Calculated properties

slab model of the orthorhombic Pca21 Hf₀.₅Zr₀.₅O₂ (001) surface (free-standing, 12 cation layers), P ∥ c, alternating Hf/Zr planes, 1 × (OH⁻ on the P+ face, H⁺ on the P− face) adsorbed per 26 Å²
functional: PBEsol on r2SCAN+rVV10 geometries
remark: not checked against measurements; rough, as the bare film leaves this phase
H₂O adsorption energy per pair of charges placed on the faces, relative to the clean slab (negative if exothermic): -1.520 eV

slab model of the orthorhombic Pca21 ZrO₂ (101) surface (free-standing, 8 cation layers), polar axis along c, under -1.5% biaxial strain, 1 OH⁻ adsorbed on the positive surface and 1 H⁺ on the negative surface per 36 Å² cell
functional: r2SCAN on r2SCAN+rVV10 geometries
remark: not checked against measurements; rough, as the bare film leaves this phase
H₂O adsorption energy per pair of charges placed on the faces, relative to the clean slab (negative if exothermic): -2.931 eV

Pmn21-HfO₂ (polar orthorhombic) as a freestanding (101) slab 6 cation layers thick, hkl for a 3.4 × 5.1 × 3.8 Å cell, 1 × (F⁻ added on the + face, O → F on the − face) per 26 Å² cell
functional: one-shot HSE06 on r2SCAN+rVV10 orbitals and geometries
remark: not checked against measurements; includes the effect of the field from its faces' net charge; it may have no barrier to the lower form; rough, as the bare film leaves this phase; only metastable
formation energy per surface charge pair from the bare film and HF, with H₂O as byproduct (negative values are favorable): 0.137 eV